Calculated properties

With MACE-MPA-0 (machine-learned potential), we obtain for a (010)-oriented orthorhombic Li5NBr2 surface in Immm, orthorhombic (film thickness 6.0 Å) a specific surface energy of 0.29 J m-2.

Calculations on a (11-20)-oriented trigonal Nb2CN surface in P3m1, trigonal (film thickness 7.7 Å) with HISS (remark: doubtful: it includes the strain energy of another functional's geometry) yield a specific surface energy of 2.84 J m-2.

Calculations on a (100)-oriented orthorhombic NaCaClBr2 surface in Cmcm, orthorhombic (film thickness 8.2 Å) with PET-OMat-S (machine-learned potential) yield a specific surface energy of 0.30 J m-2.

With SevenNet-l3i5 (machine-learned potential), we obtain for a (001)-oriented tetragonal MgNi4As2 surface in P42/mnm, tetragonal (film thickness 5.5 Å) a specific surface energy of 1.24 J m-2.